First-principles data

orthorhombic lanthanum cuprate, Pb(La), 1/8 substitution by r²SCAN+SOC (remark: doubtful: it includes the strain energy of another functional's geometry) -> substitution energy 6.60 eV
wolframite-type scandium tantalate (space group P2/c), Br(O) (next to 2 Sc and 1 Ta), 1/16 substitution by MACE-MPA-0 (machine-learned potential) -> substitution energy 5.10 eV
stannite silver zinc tin sulfide, Hg(Ag), 1/8 substitution by r2SCAN meta-GGA -> substitution energy 0.97 eV
Ni3InN (space group Pm-3m), Al(In), 1/8 substitution by HSE06 hybrid DFT -> substitution energy -0.59 eV